Formula & Space group & System & Method & Bulk elastic modulus [GPa] & experiment \\
\hline
B$_{2}$PN & Cm & - & PET-OMAD-S (machine-learned potential) & 222 & - \\
Ca3Cd2Hg & P-3m1 & - & PET-OMAD-S (machine-learned potential) & 37 & - \\
Rh & - & - & PBE & 258 & bulk modulus = 270.4 GPa (300 K) \\
TiNbCN & P3m1 & - & PBEsol & 277 & - \\
ordered In$_{0.5}$Ga$_{0.5}$N & P3m1 & (0001) plane strained biaxially by -1.2% & PBEsol & 166 & - \\
WHfCN & P3m1 & - & PBEsol & 311 & - \\
CdZnS2 & P3m1 & - & PBEsol & 68 & - \\
zinc-blende AgI & - & - & PET-OMAD-S (machine-learned potential) & 32 & bulk modulus = 24.3 GPa (zincblende) \\
D022 NbPd3 & I4/mmm & - & PET-OMAD-S (machine-learned potential) & 209 & - \\
NiCuAl & P3m1 & - & PET-OMAD-S (machine-learned potential) & 143 & - \\
potassium cadmium antimonide (KCdSb) & P4/nmm & - & PET-OMAD-S (machine-learned potential) & 23 & - \\
zinc-blende CdS & F-43m & - & Stillinger-Weber (force field) & 61 & CdS (greenockite, P63mc): bulk modulus = 60.7 GPa (single crystal, 298 K, adiabatic, constant electric field) \\
cubic RuSe$_{2}$ & - & - & PBEsol & 161 & - \\
Ta-W-Mo compound TaWMo$_{2}$ & F$\bar{4}$3m & - & r2SCAN & 267 & - \\
calcium palladium germanide (CaPd$_{2}$Ge$_{2}$) & I4/mmm & - & PBEsol & 99 & - \\
α-Ti & P63/mmc & - & PBEsol & 119 & bulk modulus = 105.1 GPa (300 K) \\
aluminum niobium oxide (AlNbO$_{4}$) & C2/c & - & PBEsol & 233 & - \\
GaAlP2 & R3m & - & PBEsol & 86 & - \\
Ti-Mo compound TiMo & Pm$\bar{3}$m & - & MACE-MPA-0 (machine-learned potential) & 127 & - \\
ordered LiZn$_{0.75}$Cd$_{0.25}$As & P$\bar{4}$3m & - & PET-OMAD-S (machine-learned potential) & 56 & - \\
tungsten molybdenum carbide (WMoC) & I$\bar{4}$m2 & - & PET-MAD-S 1.6 (machine-learned potential) & 297 & - \\
Ni-Rh-Al compound NiRhAl$_{2}$ & P4/mmm & - & PET-OMAD-S (machine-learned potential) & 173 & - \\
ordered Rb$_{0.5}$K$_{0.5}$H & P4/mmm & - & PBEsol & 14 & - \\
cubic TaKO$_{3}$ & - & - & PBEsol & 204 & bulk modulus = 230 GPa \\